Simulation summary

With r²SCAN, we obtain for lithium lanthanum indium oxide (Li2LaInO4) (I-42m, #121) a conduction-band density-of-states effective mass of 0.55 m_0, a conduction-band effective DOS at 300 K of 1e+19 cm⁻³, an E_CB2 − E_CB1 of 1.73 eV, a valence-band hole effective mass of 3.6 m_0, a hole density-of-states effective mass of 8.6 m_0 and a hole effective density of states (Nv) at 300 K of 6.3e+20 cm⁻³.